DFT results

Sc$_{16}$EuBa$_{15}$O$_{40}$(201) surface (Pm) | r²SCAN | surface energy per unit area: 0.84 J m-2
Na$_{8}$Ba$_{4}$Mg$_{3}$ZnP$_{8}$O$_{32}$ (P-1) | r²SCAN | E$_{form}$: -2.75 eV per atom
OsBi$_{2}$O$_{6}$ (P4$_{2}$/mnm) | r²SCAN | net magnetization: 0.00 Bohr magnetons per atom
Sn$_{2}$Mn$_{6}$B (P-62m) | a learned potential, on slabs that it relaxed and DFT didn't | area-weighted surface energy of the Wulff shape (MLIP-relaxed slabs, no DFT relaxation): 1.43 J m-2 | area fraction of the dominant facet family in the Wulff shape (MLIP-relaxed slabs, no DFT relaxation): 36 % | equilibrium crystal shape (ECS) flatness (slabs relaxed by ML potential, not DFT): 1 | equilibrium crystal shape (ECS) elongation from MLFF-relaxed slabs without DFT relaxation: 1.13 | Wulff particle sphericity Ψ (surface slabs relaxed by a machine-learning force field, not DFT): 0.96
CdMg$_{4}$Te$_{5}$(10-10) surface (P3m1) | r2SCAN+rVV10 | surface energy per unit area: 0.41 J m-2
Al$_{3}$MnTa$_{2}$ (R-3m) | r²SCAN | largest atomic magnetic moment: 2.91 μB | magnetic polarization J: 0.00 T | magnitude of the spin polarization at the Fermi level: 0.00 % | energy by which FM order is favored over the best competing order: -13 meV per magnetic atom
Zr6SiBr8Cl4 (P-1), (011) surface | r²SCAN | surface energy per unit area: 0.12 J m-2
Li2Cr2O7 (Pnma) | HSE06 | computed E$_{g}$^dir: 4.16 eV
CuLi$_{2}$SbS$_{4}$(110) surface (I-42m) | r²SCAN | surface energy per unit area: 0.42 J m-2
Ti3Ga2N2 (P-3m1) | r²SCAN | E$_{form}$: -1.22 eV per atom
Na2PdPtCuAg (Cm), (001) surface | RPBE (remark: relaxed again to a volume 8% larger than its try's) | ΔE_H (RPBE): -0.43 eV | OH adsorption energy using the revised PBE functional of Hammer, Hansen and Nørskov: -0.18 eV | ΔE_H* − ΔE_OH* from RPBE: -0.25 eV
GaAsO4 (P21/c), neutral O vacancy | r²SCAN | change in total cell magnetization due to one vacancy: 0.00 μB
NiAs-type NiSb | r2SCAN, from the Fermi surface | average plasma frequency: 6.46 eV
W3Mo22S47 (P31m) | r2SCAN+rVV10 | ρ$_{calc}$: 5.38 g/cm3 | E$_{hull}$ (compound itself excluded from the hull): 65 meV/atom | cohesive energy (E$_{coh}$): 5.09 eV per atom
K3Ca12Bi4Se3Br9 (R32) | r²SCAN | bulk modulus B$_{0}$: 29 GPa
Hf6Sn3C4 (P-6m2) | r²SCAN | E$_{form}$: -0.85 eV per atom
B2FeRh5Sm2 (P4/mbm) | r²SCAN | atomic volume: 14.5 Å³ per atom
ZnLiAsO$_{4}$ (Pnma) | r²SCAN | ρ$_{calc}$: 4.61 g/cm3 | E$_{hull}$ (compound itself excluded from the hull): 29 meV/atom | cohesive energy (E$_{coh}$): 4.18 eV per atom
Bi$_{3}$CaBa$_{6}$KTe$_{3}$(21-31) surface (R3) | r2SCAN+rVV10 (remark: may be polar) | surface energy per unit area: 0.60 J m-2
PbNi$_{4}$Ta(100) surface (F-43m) | the study of a molecule's splitting in DFT (r2SCAN, on a path from the gas that only a learned potential relaxed) (remark: on (100)) | kinetic barrier to dissociative adsorption of H$_{2}$S gas with the r2SCAN meta-GGA: 0.00 eV
WZr$_{3}$N$_{6}$ (Ia-3) | r²SCAN | shear modulus of elasticity: 121 GPa | modulus of elasticity in tension: 309 GPa
ErY2CuO6 (P1), neutral O vacancy, O-rich | r²SCAN | defect formation energy: 2.16 eV
Hf$_{3}$ScN$_{4}$(100) surface (Pm-3m), slab: large | BEEF-vdW, on RPBE's structures | ΔE$_{ads}$ of H* (DFT, BEEF-vdW): -0.54 eV
Pt$_{2}$IrTi(001) surface (P4/mmm) | r²SCAN | workfunction: 4.69 eV